Calculated properties

According to scalar-relativistic r2SCAN, the O–Ru pair (neutral atoms, isolated) (lowest electronic state found, spin-unrestricted) has an expectation value of S² (1 Å apart) of 0.00, an expectation value of S² (1.1 Å apart) of 0.00, an expectation value of S² (1.2 Å apart) of 0.00, an expectation value of S² (1.3 Å apart) of 2.00, an expectation value of S² (1.4 Å apart) of 2.00 and an expectation value of S² (1.5 Å apart) of 6.01.
According to scalar-relativistic r2SCAN, the Li–Si pair (neutral atoms, isolated) (lowest electronic state found, spin-unrestricted) has an expectation value of S² (0.6 Å apart) of 0.78, an expectation value of S² (0.7 Å apart) of 0.78, an expectation value of S² (0.8 Å apart) of 0.78, an expectation value of S² (0.9 Å apart) of 0.78, an expectation value of S² (1 Å apart) of 0.78 and an expectation value of S² (1.1 Å apart) of 0.78.